With HSE, we obtain for BaTl2 in P63/mmc (r2SCAN structure) a resistivity–mean free path product for transport along a, constant-λ approximation of 95.6 ×10⁻¹⁶ Ω m², a ρ₀λ product along c (constant mean free path approximation) of 164 ×10⁻¹⁶ Ω m² and a resistivity times electron mean free path (same λ for all states, from the directional mean of the conductivity) of 111 ×10⁻¹⁶ Ω m².
With r2SCAN+SOC, we obtain for orthorhombic molybdenum nickel boride (r²SCAN geometry, a < b < c setting) a resistivity–mean free path product for transport along a, constant-λ approximation of 19.0 ×10⁻¹⁶ Ω m², a resistivity–mean free path product for transport along b, constant-λ approximation of 16.2 ×10⁻¹⁶ Ω m², a ρ₀λ product along c (constant mean free path approximation) of 19.0 ×10⁻¹⁶ Ω m² and a resistivity times electron mean free path (same λ for all states, from the directional mean of the conductivity) of 18.0 ×10⁻¹⁶ Ω m².
Calculations on zirconium tritelluride (ZrTe3) in P2_1/m, no. 11 (r2SCAN cell and atomic positions, with c > a > b) with r2SCAN+SOC (remark: without dispersion, so weakly bound layers or chains may lie too far apart) yield a resistivity times electron mean free path (same λ for all states, from the directional mean of the conductivity) of 43.7 ×10⁻¹⁶ Ω m².
Calculations on the lanthanum aluminum carbide La3AlC in Pm-3m, no. 221 (r2SCAN-relaxed structure) with r2SCAN+SOC yield a ρλ at constant λ of 36.9 ×10⁻¹⁶ Ω m².
Calculations on ullmannite (nickel antimony sulfide) (r2SCAN-relaxed structure) with r2SCAN+SOC yield a ρλ at constant λ of 28.8 ×10⁻¹⁶ Ω m².
Calculations on the barium magnesium germanide BaMgGe in P4/nmm, no. 129 (r2SCAN-relaxed structure) with r2SCAN+SOC (remark: its Fermi surface is small, so slight doping could change this greatly) yield a resistivity–mean free path product for transport along a, constant-λ approximation of 145 ×10⁻¹⁶ Ω m², a ρ₀λ product along c (constant mean free path approximation) of 300 ×10⁻¹⁶ Ω m² and a resistivity times electron mean free path (same λ for all states, from the directional mean of the conductivity) of 175 ×10⁻¹⁶ Ω m².
With r²SCAN, we obtain for LiIr3 in Imm2 (r2SCAN structure, axes a < c < b) a resistivity–mean free path product for transport along a, constant-λ approximation of 5.53 ×10⁻¹⁶ Ω m², a resistivity–mean free path product for transport along b, constant-λ approximation of 11.0 ×10⁻¹⁶ Ω m², a ρ₀λ product along c (constant mean free path approximation) of 8.61 ×10⁻¹⁶ Ω m² and a resistivity times electron mean free path (same λ for all states, from the directional mean of the conductivity) of 7.73 ×10⁻¹⁶ Ω m².
With HSE, we obtain for BaAlGeF in P4/nmm, no. 129 (r2SCAN-relaxed structure) (remark: it may really have a gap in this method) a resistivity–mean free path product for transport along a, constant-λ approximation of 67.7 ×10⁻¹⁶ Ω m², a ρ₀λ product along c (constant mean free path approximation) of 48200 ×10⁻¹⁶ Ω m² and a resistivity times electron mean free path (same λ for all states, from the directional mean of the conductivity) of 101 ×10⁻¹⁶ Ω m².
Calculations on the strontium niobium oxide Sr2Nb5O9 in P4/mmm, no. 123 (r2SCAN-relaxed structure) with r2SCAN+SOC yield a resistivity–mean free path product for transport along a, constant-λ approximation of 21.4 ×10⁻¹⁶ Ω m², a ρ₀λ product along c (constant mean free path approximation) of 143 ×10⁻¹⁶ Ω m² and a resistivity times electron mean free path (same λ for all states, from the directional mean of the conductivity) of 29.9 ×10⁻¹⁶ Ω m².
Calculations on famatinite Cu3SbS4 in I-42m, no. 121 (r2SCAN-relaxed structure) with GGA-PBEsol (remark: it has a gap, or nearly one, in some functional, so may be no metal) yield a resistivity–mean free path product for transport along a, constant-λ approximation of 66.3 ×10⁻¹⁶ Ω m², a ρ₀λ product along c (constant mean free path approximation) of 86.3 ×10⁻¹⁶ Ω m² and a resistivity times electron mean free path (same λ for all states, from the directional mean of the conductivity) of 71.9 ×10⁻¹⁶ Ω m².
Calculations on ScPdGa intermetallic in Pnma, no. 62 (r2SCAN cell and atomic positions, with c > a > b) with r2SCAN+SOC yield a resistivity–mean free path product for transport along a, constant-λ approximation of 9.51 ×10⁻¹⁶ Ω m², a resistivity–mean free path product for transport along b, constant-λ approximation of 13.8 ×10⁻¹⁶ Ω m², a ρ₀λ product along c (constant mean free path approximation) of 21.3 ×10⁻¹⁶ Ω m² and a resistivity times electron mean free path (same λ for all states, from the directional mean of the conductivity) of 13.4 ×10⁻¹⁶ Ω m².
With HSE, we obtain for LaNiIn intermetallic in P-62m, no. 189 (r2SCAN-relaxed structure) a resistivity–mean free path product for transport along a, constant-λ approximation of 23.9 ×10⁻¹⁶ Ω m², a ρ₀λ product along c (constant mean free path approximation) of 10.5 ×10⁻¹⁶ Ω m² and a resistivity times electron mean free path (same λ for all states, from the directional mean of the conductivity) of 16.7 ×10⁻¹⁶ Ω m².
With GGA-PBEsol, we obtain for CaRhSn2 intermetallic in Cmcm, no. 63 (r2SCAN cell and atomic positions, with b > c > a) a resistivity–mean free path product for transport along a, constant-λ approximation of 14.7 ×10⁻¹⁶ Ω m², a resistivity–mean free path product for transport along b, constant-λ approximation of 23.3 ×10⁻¹⁶ Ω m², a ρ₀λ product along c (constant mean free path approximation) of 18.8 ×10⁻¹⁶ Ω m² and a resistivity times electron mean free path (same λ for all states, from the directional mean of the conductivity) of 18.3 ×10⁻¹⁶ Ω m².
Calculations on NbNiSi in Pnma (r2SCAN structure, axes b < a < c) with GGA-PBEsol yield a resistivity–mean free path product for transport along a, constant-λ approximation of 13.5 ×10⁻¹⁶ Ω m², a resistivity–mean free path product for transport along b, constant-λ approximation of 23.4 ×10⁻¹⁶ Ω m², a ρ₀λ product along c (constant mean free path approximation) of 18.9 ×10⁻¹⁶ Ω m² and a resistivity times electron mean free path (same λ for all states, from the directional mean of the conductivity) of 17.7 ×10⁻¹⁶ Ω m².
With r2SCAN+SOC, we obtain for the titanium copper antimonide Ti5CuSb3 in P6_3/mcm, no. 193 (r2SCAN-relaxed structure) a resistivity–mean free path product for transport along a, constant-λ approximation of 33.4 ×10⁻¹⁶ Ω m², a ρ₀λ product along c (constant mean free path approximation) of 14.0 ×10⁻¹⁶ Ω m² and a resistivity times electron mean free path (same λ for all states, from the directional mean of the conductivity) of 22.9 ×10⁻¹⁶ Ω m².
Calculations on the zirconium palladium hydride Zr2PdH2 in I4/mmm, no. 139 (r2SCAN-relaxed structure) with HSE yield a resistivity–mean free path product for transport along a, constant-λ approximation of 9.30 ×10⁻¹⁶ Ω m², a ρ₀λ product along c (constant mean free path approximation) of 9.78 ×10⁻¹⁶ Ω m² and a resistivity times electron mean free path (same λ for all states, from the directional mean of the conductivity) of 9.46 ×10⁻¹⁶ Ω m².
Calculations on the yttrium aluminum germanide Y2AlGe3 in Pnma, no. 62 (r2SCAN cell and atomic positions, with c > a > b) with LAK yield a resistivity–mean free path product for transport along a, constant-λ approximation of 15.6 ×10⁻¹⁶ Ω m², a resistivity–mean free path product for transport along b, constant-λ approximation of 42.8 ×10⁻¹⁶ Ω m², a ρ₀λ product along c (constant mean free path approximation) of 54.9 ×10⁻¹⁶ Ω m² and a resistivity times electron mean free path (same λ for all states, from the directional mean of the conductivity) of 28.4 ×10⁻¹⁶ Ω m².
Calculations on CaHgSn intermetallic in P6_3mc, no. 186 (r2SCAN-relaxed structure) with GGA-PBEsol yield a resistivity–mean free path product for transport along a, constant-λ approximation of 49.4 ×10⁻¹⁶ Ω m², a ρ₀λ product along c (constant mean free path approximation) of 104 ×10⁻¹⁶ Ω m² and a resistivity times electron mean free path (same λ for all states, from the directional mean of the conductivity) of 59.9 ×10⁻¹⁶ Ω m².
With r²SCAN, we obtain for β-thallium (r2SCAN-relaxed structure) (remark: the lattice has imaginary phonons at 295 K in one or more functionals) a ρλ at constant λ of 9.63 ×10⁻¹⁶ Ω m².
Calculations on Lu6Ni2Sn intermetallic in Immm, no. 71 (r²SCAN geometry, a < b < c setting) with GGA-PBEsol yield a resistivity–mean free path product for transport along a, constant-λ approximation of 32.0 ×10⁻¹⁶ Ω m², a resistivity–mean free path product for transport along b, constant-λ approximation of 39.0 ×10⁻¹⁶ Ω m², a ρ₀λ product along c (constant mean free path approximation) of 40.8 ×10⁻¹⁶ Ω m² and a resistivity times electron mean free path (same λ for all states, from the directional mean of the conductivity) of 36.8 ×10⁻¹⁶ Ω m².
Calculations on half-Heusler MgPtSb in F-43m with LAK (remark: not checked against measurements) yield a ρλ at constant λ of 11.5 ×10⁻¹⁶ Ω m².
With r²SCAN, we obtain for the lithium barium silicide Li2BaSi in Pmmn, no. 59 (r2SCAN cell and atomic positions, with b > c > a) (remark: its Fermi surface is small, so slight doping could change this greatly) a resistivity–mean free path product for transport along a, constant-λ approximation of 146 ×10⁻¹⁶ Ω m², a resistivity–mean free path product for transport along b, constant-λ approximation of 298 ×10⁻¹⁶ Ω m², a ρ₀λ product along c (constant mean free path approximation) of 264 ×10⁻¹⁶ Ω m² and a resistivity times electron mean free path (same λ for all states, from the directional mean of the conductivity) of 214 ×10⁻¹⁶ Ω m².
With r2SCAN+SOC, we obtain for CsCl-type RhIn in Pm-3m (r2SCAN structure) (remark: the lattice has imaginary phonons at 295 K in one or more functionals) a ρλ at constant λ of 13.4 ×10⁻¹⁶ Ω m².
Calculations on Sr3Al2Si2 in Immm (r2SCAN structure, axes a < b < c) with r²SCAN yield a resistivity–mean free path product for transport along a, constant-λ approximation of 24.4 ×10⁻¹⁶ Ω m², a resistivity–mean free path product for transport along b, constant-λ approximation of 38.6 ×10⁻¹⁶ Ω m², a ρ₀λ product along c (constant mean free path approximation) of 440 ×10⁻¹⁶ Ω m² and a resistivity times electron mean free path (same λ for all states, from the directional mean of the conductivity) of 43.4 ×10⁻¹⁶ Ω m².
With HSE, we obtain for the vanadium nitride V8N in P4_2/mnm, no. 136 (r2SCAN-relaxed structure) a resistivity–mean free path product for transport along a, constant-λ approximation of 14.3 ×10⁻¹⁶ Ω m², a ρ₀λ product along c (constant mean free path approximation) of 6.20 ×10⁻¹⁶ Ω m² and a resistivity times electron mean free path (same λ for all states, from the directional mean of the conductivity) of 9.94 ×10⁻¹⁶ Ω m².
Calculations on CaPtCd in Pnma (r2SCAN structure, axes b < a < c) with r²SCAN yield a resistivity–mean free path product for transport along a, constant-λ approximation of 19.5 ×10⁻¹⁶ Ω m², a resistivity–mean free path product for transport along b, constant-λ approximation of 17.1 ×10⁻¹⁶ Ω m², a ρ₀λ product along c (constant mean free path approximation) of 16.4 ×10⁻¹⁶ Ω m² and a resistivity times electron mean free path (same λ for all states, from the directional mean of the conductivity) of 17.6 ×10⁻¹⁶ Ω m².
With HSE, we obtain for La2PBr2 in P-3m1, no. 164 (r2SCAN-relaxed structure) (remark: without dispersion, so weakly bound layers or chains may lie too far apart) a resistivity–mean free path product for transport along a, constant-λ approximation of 23.1 ×10⁻¹⁶ Ω m², a ρ₀λ product along c (constant mean free path approximation) of 2820 ×10⁻¹⁶ Ω m² and a resistivity times electron mean free path (same λ for all states, from the directional mean of the conductivity) of 34.5 ×10⁻¹⁶ Ω m².
Calculations on AlB2-type tantalum diboride in P6/mmm, no. 191 (r2SCAN-relaxed structure) with GGA-PBEsol yield a resistivity–mean free path product for transport along a, constant-λ approximation of 5.85 ×10⁻¹⁶ Ω m², a ρ₀λ product along c (constant mean free path approximation) of 5.64 ×10⁻¹⁶ Ω m² and a resistivity times electron mean free path (same λ for all states, from the directional mean of the conductivity) of 5.78 ×10⁻¹⁶ Ω m².
With HSE, we obtain for 6H-CaAlSi in P6_3/mmc, no. 194 (r2SCAN-relaxed structure) a resistivity–mean free path product for transport along a, constant-λ approximation of 18.2 ×10⁻¹⁶ Ω m², a ρ₀λ product along c (constant mean free path approximation) of 53.4 ×10⁻¹⁶ Ω m² and a resistivity times electron mean free path (same λ for all states, from the directional mean of the conductivity) of 23.3 ×10⁻¹⁶ Ω m².
With GGA-PBEsol, we obtain for Heusler ScPd2In (r2SCAN-relaxed structure) (remark: the lattice has imaginary phonons at 295 K in one or more functionals) a ρλ at constant λ of 9.98 ×10⁻¹⁶ Ω m².
With r²SCAN, we obtain for the barium palladium phosphide Ba2PdP3 in P2_1/c, no. 14 (r²SCAN geometry, a < b < c setting) (remark: without dispersion, so weakly bound layers or chains may lie too far apart) a resistivity times electron mean free path (same λ for all states, from the directional mean of the conductivity) of 47.7 ×10⁻¹⁶ Ω m².
With HSE, we obtain for the zirconium nickel antimonide Zr5NiSb3 in P6_3/mcm, no. 193 (r2SCAN-relaxed structure) a resistivity–mean free path product for transport along a, constant-λ approximation of 33.7 ×10⁻¹⁶ Ω m², a ρ₀λ product along c (constant mean free path approximation) of 10.1 ×10⁻¹⁶ Ω m² and a resistivity times electron mean free path (same λ for all states, from the directional mean of the conductivity) of 18.9 ×10⁻¹⁶ Ω m².